{"formula": "monocation [Al(C4H5NO4)(H2O)3]⁺ in water solution", "case": "octahedral, singlet, ligand bound by 1 amine N and 2 carboxyl O; ligand, in any protonation state: iminodiacetate", "xc": "ωB97M-V/SMD//B3LYP-D4 with no outer waters", "intrinsic atomic orbital charge on Al [e]": 1.49, "intrinsic atomic orbital charge on the iminodiacetate ligand [e]": -1.15, "mean intrinsic atomic orbital charge per water ligand [e]": 0.22, "intrinsic atomic orbital charge on the most positive H [e]": 0.457}